Task: estimate the DFT-r2SCAN result for yttrium copper silicide (Y2Cu3Si) in No. 69.
Answer: unscreened plasma energy of the conduction electrons 3.66 eV, lowest principal unscreened plasma frequency 3.11 eV, lowest plasmon excitation energy 13.57 eV, negative of the ratio of the real to the imaginary part of the permittivity at 633 nm 0.88, solar absorptance of an opaque sample 35 % and T_lum (film thickness 10 nm) 42 %

Task: estimate the DFT-r2SCAN result for intermetallic Hf2MoSn in No. 123.
Answer: unscreened plasma energy of the conduction electrons 3.76 eV, lowest principal unscreened plasma frequency 3.57 eV, lowest plasmon excitation energy 14.14 eV, solar absorptance of an opaque sample 46 %, T_lum (film thickness 10 nm) 20 % and hyperbolic window width 0.00 eV

Q: What does DFT-r2SCAN give for intermetallic Pd2AuAl3 in No. 123?
A: The unscreened plasma energy of the conduction electrons is 7.77 eV, the lowest principal unscreened plasma frequency is 7.32 eV, the lowest plasmon excitation energy is 18.01 eV, the negative of the ratio of the real to the imaginary part of the permittivity at 633 nm is 0.14, the solar absorptance of an opaque sample is 30 % and the T_lum (film thickness 10 nm) is 28 %.

Task: estimate the r2SCAN+rVV10 result for vanadium sulfide (V2S) in No. 129.
Answer: unscreened plasma energy of the conduction electrons 2.32 eV, lowest principal unscreened plasma frequency 1.33 eV, lowest plasmon excitation energy 22.46 eV, solar absorptance of an opaque sample 43 %, T_lum (film thickness 10 nm) 25 % and hyperbolic window width 0.00 eV